DFT results

Q: What does DFT (r2SCAN) give for LaAuZnP2 [P3m1]?
A: The density is 7.38 g/cm³, the energy above competing phases is 36 meV/atom and the cohesive energy is 3.97 eV/atom.

Q: What does DFT (r2SCAN) give for TiPd3Al [Cmcm, No. 63]?
A: The density is 8.82 g/cm³, the energy above competing phases is -3 meV/atom, the cohesive energy is 4.88 eV/atom and the states at Fermi level is 0.54 per eV per atom.

Task: estimate the DFT (r2SCAN) result for Y3Cu9Al2 [Immm, No. 71].
Answer: density 6.64 g/cm³, energy above competing phases 42 meV/atom, cohesive energy 4.18 eV/atom and states at Fermi level 0.47 per eV per atom

Q: What does r2SCAN+rVV10 give for orthorhombic Bi2Se3?
A: The density is 7.65 g/cm³ and the cohesive energy is 3.07 eV/atom.
In the lab, Bi2Se3 (R-3m) shows a density of 7.7 g/cm³ (293 K) and a cohesive energy of 2.62 eV per atom (heats of formation).